We ran LAK on r2SCAN geometries on an In atom (neighbours O at 2.14, 2.18, 2.18, 2.24 and 2.36 Å; H at 1.89 Å; nearest metal Zn at 3.14 Å; 1.89 Å from the defect) at interstitial H (charge -1; as H on metal; nearest metals In at 1.9 Å, Zn at 2.0 Å, In at 2.0 Å, Ga at 3.2 Å and In at 3.5 Å) in a-InGaZnO (In:Ga:Zn = 4:1:1) (remark: such values missed their lab check, which had only other elements; a learned potential made the glass; usually not the lowest form at this charge) and found that its quadrupole coupling C_Q of ¹¹⁵In is -183 MHz and its field-gradient asymmetry η is 0.85.

We ran r²SCAN on an In atom (bonded to 5 O; to 6 O without the defect; 2.59 Å from the defect) at an O vacancy holding one H (charge -1; as H on metal; the missing O was bonded to 1 In, 1 Ga and 2 Zn; nearest metals Zn at 1.7 Å, Zn at 1.8 Å, Ga at 1.8 Å, In at 2.6 Å and Zn at 3.3 Å) in a-InGaZnO₄ cooled at a rate of 270 × 10¹² K/s (remark: such values missed their lab check, which had only other elements; a learned potential made the glass; it may ionize in a larger cell; metals trap two of the electrons, and in HSE06 such forms are almost never as stable as charge +1) and found that its quadrupole coupling C_Q of ¹¹⁵In is -292 MHz and its field-gradient asymmetry η is 0.41.

When an In atom (bonded to 6 O; 3.79 Å from the defect) at an O vacancy holding two H (charge 0; as two H on metals; the missing O was bonded to 2 Ga and 1 Zn; nearest metals Ga at 1.9 Å, Zn at 1.9 Å, Ga at 2.2 Å, Ga at 2.8 Å and In at 3.6 Å) in amorphous In-Ga-Zn oxide (In:Ga:Zn = 2:1:1) is calculated with LAK on r2SCAN geometries (remark: such values missed their lab check, which had only other elements; a learned potential made the glass; includes a lasting rearrangement of the glass; the sign means little, as η is near 1), the quadrupole coupling C_Q of ¹¹⁵In is -118 MHz.

When an In atom (bonded to 6 O; to 5 O without the defect; 3.18 Å from the defect) at interstitial H (charge -1; as a hydroxyl; nearest metals Ga at 2.5 Å, In at 2.7 Å, Ga at 3.2 Å, In at 3.2 Å and Ga at 3.5 Å) in a-InGaZnO (In:Ga:Zn = 2:2:1) is calculated with r²SCAN (remark: such values missed their lab check, which had only other elements; a learned potential made the glass; it may ionize in a larger cell; metals trap two of the electrons, and in HSE06 such forms are almost never as stable as charge +1; includes a lasting rearrangement of the glass), the quadrupole coupling C_Q of ¹¹⁵In is 186 MHz and the field-gradient asymmetry η is 0.66.

We ran r²SCAN on an In atom (bonded to 6 O; 3.79 Å from the defect) at an O vacancy (charge 0; the missing O was bonded to 4 In; nearest metals In at 1.6 Å, In at 1.8 Å, In at 2.4 Å, In at 2.5 Å and In at 3.7 Å) in amorphous form of In₂O₃ (remark: such values missed their lab check, which had only other elements; a learned potential made the glass) and found that its quadrupole coupling C_Q of ¹¹⁵In is 153 MHz and its field-gradient asymmetry η is 0.28.

We ran HSE06 on r2SCAN geometries on an In atom (neighbours O at 2.15, 2.16, 2.18, 2.22 and 2.61 Å; H at 1.90 Å; nearest metal In at 3.06 Å; 1.9 Å from the defect) at an O vacancy holding one H (charge +1; as H on metal; the missing O was bonded to 3 In; nearest metals In at 2.1 Å, In at 2.3 Å, In at 2.4 Å, In at 2.9 Å and Zn at 3.2 Å) in amorphous In-Ga-Zn oxide (In:Ga:Zn = 10:1:1) (remark: such values missed their lab check, which had only other elements; a learned potential made the glass) and found that its quadrupole coupling C_Q of ¹¹⁵In is 234 MHz and its field-gradient asymmetry η is 0.71.

We ran r2SCAN with semicore states on an In atom (bonded to 4 O at 2.05 to 2.12 Å) in amorphous In-Zn-O with In:Zn = 2:1 (defect-free, melt-quenched sample 1) (remark: such values missed their lab check, which had only other elements; a learned potential made the glass) and found that its quadrupole coupling C_Q of ¹¹⁵In is 205 MHz.

When an In atom (bonded to 5 O; 3.00 Å from the defect) at an O vacancy holding one H (charge -1; as H on metal; the missing O was bonded to 1 In and 2 Ga; nearest metals Ga at 1.7 Å, Ga at 1.9 Å, In at 2.0 Å, In at 3.2 Å and Ga at 3.2 Å) in amorphous In-Ga-O with In:Ga = 3:1 is calculated with r²SCAN (remark: such values missed their lab check, which had only other elements; a learned potential made the glass; it may ionize in a larger cell; metals trap two of the electrons, and in HSE06 such forms are almost never as stable as charge +1), the quadrupole coupling C_Q of ¹¹⁵In is -177 MHz and the field-gradient asymmetry η is 0.88.

When an In atom (bonded to 5 O; to 6 O without the defect; 2.22 Å from the defect) at an O vacancy (charge +2; the missing O was bonded to 4 In; nearest metals In at 2.1 Å, In at 2.2 Å, In at 2.4 Å, In at 2.8 Å and In at 3.6 Å) in amorphous In-Zn-O with In:Zn = 5:1 is calculated with r²SCAN (remark: such values missed their lab check, which had only other elements; a learned potential made the glass; the sign means little, as η is near 1), the quadrupole coupling C_Q of ¹¹⁵In is -236 MHz and the field-gradient asymmetry η is 0.95.

We ran HSE06 on r2SCAN geometries on an In atom (bonded to 6 O at 2.12 to 2.35 Å) in a-InGaZnO (In:Ga:Zn = 3:1:2) (defect-free, melt-quenched sample 3) (remark: such values missed their lab check, which had only other elements; a learned potential made the glass) and found that its quadrupole coupling C_Q of ¹¹⁵In is -159 MHz.

We ran r²SCAN on an In atom (bonded to 5 O; 3.03 Å from the defect) at interstitial H (charge +1; as a hydroxyl; nearest metals In at 2.6 Å, In at 2.7 Å, In at 2.8 Å, Ga at 2.8 Å and In at 3.0 Å) in amorphous In-Ga-Zn oxide (In:Ga:Zn = 3:1:1) (remark: such values missed their lab check, which had only other elements; a learned potential made the glass) and found that its quadrupole coupling C_Q of ¹¹⁵In is -188 MHz and its field-gradient asymmetry η is 0.34.

We ran LAK on r2SCAN geometries on an In atom (bonded to 5 O and 1 H; to 5 O without the defect; 2.06 Å from the defect) at interstitial H (charge -1; as H on metal; nearest metals In at 1.8 Å, In at 2.1 Å, Zn at 2.3 Å, In at 3.2 Å and In at 3.3 Å) in amorphous In-Ga-Zn oxide (In:Ga:Zn = 5:1:3) (remark: such values missed their lab check, which had only other elements; a learned potential made the glass; usually not the lowest form at this charge; includes a lasting rearrangement of the glass) and found that its quadrupole coupling C_Q of ¹¹⁵In is -132 MHz.